Simulation summary

- dried amorphous SiO₂ substrate with exposed, strained silicon sites and 1.4 × 10¹⁴ free OH groups per cm², C atom (bonded to H, O and 2 C) of intact adsorbed iPrOH, 0.69 nm⁻² coverage: r²SCAN ΔSCF on r²SCAN+rVV10 geometries (remark: its lab check passed, but had no case like this; one small patch, and a learned potential made the glass; the surface is metastable, as it has a lower form; at best metastable, as a reacted form is lower) core-level C 1s binding energy (from the vacuum level of the adsorbate-free surface, calibrated to one measured line) 293.63 eV
- amorphous InGaZnO₄ with 6.9 OH groups/nm², C atom (bonded to H, O and 2 C) of intact adsorbed AlMe2(OiPr), 0.86 nm⁻² coverage: r²SCAN ΔSCF on r²SCAN+rVV10 geometries (remark: its lab check passed, but had no case like this; one small patch, and a learned potential made the glass; the surface is metastable, as it has a lower form; a bond of the surface opens) core-level C 1s binding energy (from the vacuum level of the adsorbate-free surface, calibrated to one measured line) 291.40 eV
- hydroxylated monoclinic HfO2(-111), with 2.3 terminal OH and 2.3 bridging OH per nm², C atom (bonded to 3 H and N; one of 2 alike) of intact adsorbed HNMe2, coverage 0.76 per nm²: PBEsol ΔSCF on r²SCAN+rVV10 geometries (remark: its lab check passed, but had no case like this) core-level C 1s binding energy (from the vacuum level of the adsorbate-free surface, calibrated to one measured line) 290.55 eV
- H-terminated Si(100)-(2×1) (one H per dimer atom), C atom (in C5H13O2Si; bonded to 3 H and C) of the adsorbed product of the step Si-H* + Si(nPr)(OMe)3 → Si-Si(nPr)(OMe)2* + MeOH, 0.85 nm⁻² coverage: r²SCAN ΔSCF on r²SCAN+rVV10 geometries (remark: its lab check passed, but had no case like this; the product may have lower forms) core-level C 1s binding energy (from the vacuum level of the adsorbate-free surface, calibrated to one measured line) 289.62 eV
- hydroxylated (1̄11) surface of monoclinic ZrO₂ with 4.5 bridging OH groups per nm², C atom (in CH3O3S; bonded to 3 H and S) of reacted MeSO3H (split into CH3O3S (on Zr) and H (on O)), 0.75 nm⁻² coverage: HSE06 ΔSCF on r²SCAN+rVV10 geometries (remark: its lab check passed, but had no case like this; other products may be lower) core-level C 1s binding energy (from the vacuum level of the adsorbate-free surface, calibrated to one measured line) 291.20 eV
- amorphous Al2O3 with 7.2 OH per nm², C atom (bonded to 2 C and N) of intact adsorbed aniline, coverage 0.90 per nm²: r²SCAN ΔSCF on r²SCAN+rVV10 geometries (remark: one small patch, and a learned potential made the glass; the surface is metastable, as it has a lower form) core-level C 1s binding energy (from the vacuum level of the adsorbate-free surface, calibrated to one measured line) 291.52 eV
- Si₃N₄(0001) (β phase, NH₂: 6.0 nm⁻², NH: 6.0 nm⁻²), C atom (in C8H10O2Ru; bonded to 2 H, C and Ru; one of 2 alike) of the adsorbed product of the step Ru(dmbd)(CO)3 → Ru(dmbd)(CO)2* + CO (dmbd = 2,3-dimethylbutadiene), 0.67 nm⁻² coverage: HSE06 ΔSCF on r²SCAN+rVV10 geometries (remark: its lab check passed, but had no case like this; the product may have lower forms) core-level C 1s binding energy (from the vacuum level of the adsorbate-free surface, calibrated to one measured line) 287.74 eV
- bare Mo(110), C atom (bonded to H and 2 C, and to Mo of the surface; C-C 1.43 to 1.46 Å, C-surface Mo 2.21 Å; one of 3 alike) of intact adsorbed benzene, coverage 0.89 per nm²: r²SCAN ΔSCF on r²SCAN+rVV10 geometries (remark: its lab check passed, but had no case like this) core-level C 1s binding energy (from the Fermi level, calibrated to one measured line) 283.96 eV